Computed values

Ge2Se3 [R-3m, No. 166] by r²SCAN+rVV10 -> density 5.74 g/cc, energy above the convex hull of competing phases 75 meV atom⁻¹, E_coh per atom 3.45 eV/atom, DOS(EF) 0.44 per eV per atom
LiBaGaN2 [P2_1/c, No. 14] by r²SCAN+rVV10 -> V/N 14.5 Å³/atom
(0 0 1) La3GeTe2 surface [I4/mmm, No. 139] by r²SCAN+rVV10 -> work function φ 3.15 eV
CaB2O4 [Pbcn] by r²SCAN+rVV10 -> calculated band gap 5.97 eV
Co5Ge [P-3m1], (01-11) surface by r²SCAN -> surface energy γ 2.10 J/m2
RbScTeSe [R3m] by the study of doping limits (r²SCAN+rVV10, against HSE06's band edges) -> p-type pinning level E_pin − E_VBM -0.66 eV, E_CBM − E_pin for n-type doping -0.25 eV
BaSrH4 [P4/mmm, No. 123] by r²SCAN -> bulk modulus K 32 GPa
(2 1 0) LiInHfS4 surface [P4_122, No. 91] by r²SCAN+rVV10 -> surface energy γ 0.69 J/m2
KBe6I13 [R-3] by r²SCAN+rVV10 -> shear modulus μ 11 GPa, Young's modulus E 28 GPa
Sr2SF2 [P-3m1] by r²SCAN+rVV10 -> shear modulus μ 35 GPa, Young's modulus E 89 GPa
Hg4CdS5 [P3m1, No. 156] by r²SCAN+rVV10 -> net magnetization 0.00 μ_B/atom
Hf9Si8N16 [P31m, No. 157], no spin by r²SCAN -> heat of formation -1.40 eV/atom